## tetragonal Ga2In3Se2Te3 (space group #139)
PET-OMat-S (machine-learned potential) results
volume: 27.3 Å^3/atom

## monoclinic strontium orthogermanate (Sr2GeO4) (space group #11), (110)-oriented surface, 7.9 Å thick film
BEEF-vdW results
calculated E_g: 2.19 eV

## trigonal Cd3HgS2Te2 (11-20) (space group #156), 4.4 Å thick film
GGA-PBEsol results
electron affinity (EA): 3.54 eV

## trigonal neptunium trihydride (NpH3) (space group #164), La_Np center, 1/12 substitution
GGA-PBEsol results
unit-cell parameter a: 3.650 angstrom
c: 6.521 angstrom
average distance from the dopant site to its 11 nearest neighbors: 2.373 angstrom
volumetric strain based on volume per atom: 2.473 %

## monoclinic Pt2Se8SnTi (space group #8), nanosheet, 1L
HSE06+D3 results
calculated E_g^dir: 1.337 eV

## rhombohedral Ni3S3Zr (space group #148), Al_Ni center, 1/12 substitution
HSEsol results
total magnetic moment per cell: 4.549 Bohr magnetons
largest local spin magnetic moment μ_spin: 0.805 Bohr magnetons

## KAcSeTe (space group R3m)
r2SCAN meta-GGA results
enthalpy of formation: -1.94 eV/atom

## orthorhombic BiGeY (space group #63), Y_Bi^× center, cell size N_atoms = 30
r2SCAN+D3(BJ) results
electronic DOS in a window of about ±0.4 eV centered on the Fermi energy: 0.381 states/eV per atom